[PBE] rhombohedral AgCu₇O₄ (R3̄m), -1.5% axial strain in the [11̄00] direction: volume = 14 Å³ per atom
[PBEsol] orthorhombic TaNbO₄ (Pmmm), +1.2% axial strain in the [010] direction: volume = 12 Å³ per atom